DFT results

| compound | space group | system | functional | remark | result |
|---|---|---|---|---|---|
| zinc-blende InP | F-43m | Ir on In's site, in its lowest form at each charge | r²SCAN | the spin is unsure | minimum principal component of the elastic dipole tensor for q = 0 (positive = expansive) -10.0 eV; intermediate eigenvalue of the elastic dipole tensor in charge state 0 (positive for lattice expansion) -5.3 eV; largest eigenvalue of the defect force-dipole tensor at charge 0 (positive when the defect expands the lattice) -5.3 eV |
| ZrSiO4 | I41/amd | N on O's site next to P on Si's site, charge +1, spin 1/2, about Cs symmetry, nucleus: Zr with 7 O at 2.12 to 2.42 Å and 1 N at 2.33 Å, 2.33 Å from the atom with the most spin | r2SCAN on HSE06 geometries | - | CQ(⁹¹Zr) -32.3 MHz; integrated spin magnetization in the atom's Voronoi volume -0.013 electrons |
| α-quartz silica | - | silicon monovacancy paired with sulfur replacing oxygen (V_{Si}–S_{O}), charge -1, spin 1/2, about C1 symmetry, nucleus: O with 1 Si at 1.58 Å, 2.22 Å from the atom with the most spin | PBEsol on HSE06 geometries | this charge is never the stable one | a_iso(¹⁷O) -115 MHz; axial component of the ¹⁷O hyperfine tensor, (A∥ − A_iso)/2 -41.4 MHz; ¹⁷O quadrupole coupling constant -4.74 MHz; integrated spin magnetization in the atom's Voronoi volume 0.271 electrons |
| uncovered (0001) face of ruthenium | - | Ti atom (bonded to 4 I, and to Ru of the surface) of intact adsorbed TiI4, adsorbate coverage of 0.99 per nm² | r2SCAN+rVV10 | partly dissociated, with a bond stretched by over 18%; at best metastable, as a reacted form is lower | min. Ti-I bond distance 2.80 Å; d_max(Ti–I) 3.12 Å; distance from adsorbate Ti to the bonded surface Ru atom 2.15 Å; vertical position with respect to the top non-H surface atom prior to adsorption 2.1 Å |